Task: estimate the r2SCAN meta-GGA result for a Ga atom (bonded to 4 O; 3.27 Å from the defect) at an O vacancy (charge 0; the missing O was bonded to 1 In and 2 Zn; nearest metals Zn at 1.6 Å, Zn at 1.7 Å, In at 1.9 Å, Zn at 3.0 Å and Zn at 3.0 Å) in amorphous indium gallium zinc oxide with an atomic ratio of In:Ga:Zn = 1:3:6 (remark: such values missed their lab check; a learned potential made the glass).
Answer: quadrupole coupling C_Q of ⁷¹Ga 8.6 MHz and field-gradient asymmetry η 0.21

Task: estimate the LAK on r²SCAN geometries result for a Ga atom (bonded to 4 O; 1.87 Å from the defect) at an O vacancy (charge +2; the missing O was bonded to 1 In and 2 Ga; nearest metals Ga at 1.9 Å, In at 2.5 Å, Ga at 2.7 Å, In at 3.4 Å and Ga at 3.5 Å) in amorphous In-Ga-O with In:Ga = 1:1 (remark: such values missed their lab check; a learned potential made the glass; includes a lasting rearrangement of the glass).
Answer: quadrupole coupling C_Q of ⁷¹Ga 16.0 MHz